Simulation summary

* polar o-phase (Pca21) HfO$_{2}$ (101) film with 8 layers of metal ions and vacuum on both sides, polar along c, added F⁻/H⁺ ion pairs at 1 per 36 Å² cell, anion on the positive face and cation on the negative: r2SCAN+rVV10 (remark: not checked against measurements) surface stress along the 5.01 Å cell edge (tensile positive) 0.67 N/m, tension-positive surface stress at right angles to the cell's 5.01 Å side 5.64 N/m, abs. shear surface stress (along the 5.01 Å cell axis) 1.47 N/m